[PBEsol] Nb6Al2C in I4/mmm: heat of formation = -0.24 eV atom⁻¹